Simulation summary

Formula; System; Functional; Remark; Total energy of the corresponding bulk phase relative to the bulk m-phase (P21/c) [meV per cation]
a free-standing (112) film of 8 cation layers cut from tetragonal (P42/nmc) ZrO2; indexed on a 3.6 × 3.6 × 5.2 Å cell, with 2 H2O taken up on each face per 37 Å² cell; r²SCAN on r²SCAN+rVV10 geometries; not checked against measurements; 79.8
a free-standing (111) film of 2 cation layers cut from non-polar orthorhombic (Pbcn) Hf0.5Zr0.5O2; indexed on a 4.9 × 5.7 × 5.2 Å cell, Hf and Zr in alternate planes, bare; HSE06 on r²SCAN+rVV10 geometries; not checked against measurements; 84.1
slab model of the tetragonal HfO2 (110) surface (P42/nmc, free-standing, 5 cation layers); indexed on a 3.6 × 3.6 × 5.2 Å cell, bare, held to its symmetry; one-shot HSE06 on r²SCAN+rVV10 orbitals and geometries; not checked against measurements; 155.5